Computed values

Crystal	Space group	Functional	Result
orthorhombic ordered Hf0.5Ti0.5Ta7	Cmmm, #65	DFT-r2SCAN	DOS at EF 1.36 per eV per atom
Sr3Ag2Bi3	Cmcm	r2SCAN+rVV10	average atomic basin volume of strontium from Bader analysis 21.7 Å^3; average atomic basin volume of silver from Bader analysis 27.0 Å^3; average atomic basin volume of bismuth from Bader analysis 42.6 Å^3
rhombohedral La4Zn3In	R-3m, #166	DFT-r2SCAN	calculated energy band gap 0.00 eV
hexagonal NbCo3B2	P6/mmm, #191	DFT-r2SCAN	interband imaginary permittivity ε″ at 3 eV 15; interband imaginary permittivity ε″ at 5 eV 11